Simulation summary

With HSE06 (relaxed in HSE06), we obtain for N on O's site in amorphous In-Zn oxide (In:Zn = 1:2) (at an O site originally bonded to Zn at 1.96 Å, In at 2.22 Å, In at 2.23 Å, In at 2.26 Å, Fermi level at the conduction band minimum, against ½N2 and ½O2) (remark: a learned potential made the glass; not checked against measurements, and a related check on crystals missed; one site in one model) an energy required to form the defect in charge state +1 of 5.68 eV, an energy required to form the defect in charge state 0 of 4.82 eV and an energy required to form the defect in charge state -1 of 3.92 eV. Calculations on the sublimation 1/2 La2(C4H14NSi2)6(s) → LaC12H42N3Si6(g) (C4H14NSi2 has SMILES C[SiH](C)[N-][SiH](C)C) (P-1 phase, molecular solid, 2 formula units in each primitive cell) with PBE0-D4//rev-vdW-DF2 (remark: the same calculation in rev-vdW-DF2 missed its lab check on differences between like compounds) yield a ΔE_sub (static, no vibrations) of 170.5 kJ/mol and an enthalpy of sublimation at 298 K of 163.7 kJ/mol. Calculations on an O atom (bonded to 2 In and 1 Zn at 1.90 to 2.08 Å) in amorphous In-Ga-Zn oxide (In:Ga:Zn = 3:1:2) (defect-free, quenched sample 7) with r²SCAN (remark: such values missed their lab check; a learned potential made the glass) yield a ¹⁷O C_Q of 4.39 MHz and a quadrupolar asymmetry of 0.61. Calculations on CCHCO on the (111) surface of nickel with rev-vdW-DF2 yield a q_Bader(ads) of -0.88 e, an adsorption-induced work function change at a coverage of one adsorbate per 0.85 nm² of -0.11 eV and a wavenumber of the stiffest harmonic adsorbate mode of 3023 1/cm. Calculations on an O atom (of a hydroxyl; neighbours Ga at 1.95 Å (which has 4 O), Ga at 2.17 Å (5 O), Zn at 2.20 Å (5 O); H at 0.976 Å; 0.98 Å from the defect) at interstitial H (charge +1; as a hydroxyl; nearest metals Ga at 2.4 Å, Ga at 2.6 Å, Zn at 2.6 Å, Zn at 2.9 Å and Ga at 3.0 Å) in amorphous InGaZnO4 of low density (5.53 g/cm³) (1 eV broadening, energy scale calibrated to ZnO's measured peak) with r²SCAN with a full core hole (remark: not checked against measurements; a learned potential made the glass) yield a cross section at the 1st of 2 maxima in the O K-edge NEXAFS spectrum of 1.73 Mb and a σ_peak (O K-edge, 2nd of 2 peaks) of 1.08 Mb. Calculations on the reaction Co(py)* + pyridine(g) → Co(py)2* (py = pyridine) at a top Co atom (originally bonded to 5 Cl) on CoCl2(10-14) (1.49 nm² cell) with RPBE//r²SCAN+rVV10 (remark: not checked against measurements) yield a reaction energy of the ligand's uptake of 0.07 eV. With r²SCAN-D4//ωB97X-D3(BJ), we obtain for the gas-phase dissociative electron attachment e⁻ + BCl2(OtBu) → BCl2⁻ + OtBu (remark: not checked against measurements) a thermochemical onset at 0 K of 4.37 eV. Calculations on As(OEt)3 adsorbed on bare Cu(111) (intact molecule, surface coverage 0.67 nm^-2) with vdW-DF2 (remark: at best metastable, as a reacted form is lower in r2SCAN+rVV10) yield a shortest O-Cu bond length between adsorbate and surface of 2.32 Å. With HSE06 ΔSCF on r²SCAN+rVV10 geometries, we obtain for a C atom (in C3H9Si; bonded to 3 H and Si; one of 3 alike) of reacted SiMe3Cl (split into C3H9Si (on Ge) and Cl (on Si)) on Si0.5Ge0.5(100)-p(2×2) (clean, asymmetric-dimer model) (coverage = 0.82/nm2) (remark: not checked against measurements; one random arrangement of the alloy; other products may be lower) a core-level shift (CLS) of C 1s relative to the C atom with 3 H and one Si as nearest neighbors in the free Me3SiCl molecule of -1.22 eV. With harmonic transition-state theory on rev-vdW-DF2, we obtain for Ti(NH2)Cl2* dissociation to Ti(NH2)Cl* + Cl* on the TiN(100) surface exposing both N and Ti (remark: this method missed its lab check on barriers) a log10 of the rate constant of the forward reaction in s⁻¹ at 200 °C of 3.3, a log10 of the rate constant of the forward reaction in s⁻¹ at 300 °C of 5.0, a log10 of the rate constant of the forward reaction in s⁻¹ at 400 °C of 6.1 and a log10 of the site-normalized backward rate constant in s⁻¹ at unit coverages, 300 °C of 10.7. Calculations on cyclo[CH2CH2CH2CH2CH] adsorbed on Al/Ir-terminated IrAl(110) with RPBE//rev-vdW-DF2 (remark: the same calculation in rev-vdW-DF2 missed its lab check) yield an E_f (vs. CH4(g), H2(g)) of 5.04 eV. Calculations on bis(ethylcyclopentadienyl)ruthenium adsorbed on a full inhibitor layer of butylphosphonic acid (bound by BuPO3H2 → PC4H10O3* + ½ H2; 5.7 per nm²), less one molecule per cell, on clean ruthenium (0001) surface (1.57 nm² supercell, gas pressure 10 Pa) with transition-state theory on r²SCAN+rVV10 (remark: not checked against measurements; the reference layer relaxed to a lower form; with estimated vibrations) yield a log10 θeq of the intact molecule at 250 °C, neglecting reactions of -8.4.